formula & symmetry & theory & remark & result \\
\hline
WTi₂Al₃ & No. 38 & PET-OMat-S (machine-learned potential) & without LO-TO splitting & highest Γ-point phonon frequency 341 cm-1 \\
SrLaFe₂O₅ & No. 123 & r2SCAN & - & calculated density 5.921 g cm⁻³; mean nearest-neighbor separation 2.124 Å; lattice parameter along the a axis 3.944 Å; c-axis lattice parameter 7.542 Å; average distance from the La site to its 8 nearest neighbors 2.530 Å \\
Ga₇P₆Sb & No. 8 & HSE06 & - & computed min. direct gap 1.595 eV \\
AgGaOS & No. 14 & r2SCAN & - & electron effective mass 0.31 m_e \\
C₁₆H₄Cl₄As₄ & No. 2 & LDA & doubtful: it includes the strain energy of another functional's geometry & formation energy 0.32 eV per atom \\
CrFe2Si3 & Cmmm & PBEsol & - & computed bandgap 0.00 eV \\
GdSBr & No. 129 & B3PW91 & - & computed bandgap 1.89 eV \\
Cd5STe4 & R-3m & WC & doubtful: it includes the strain energy of another functional's geometry & formation energy -0.28 eV per atom \\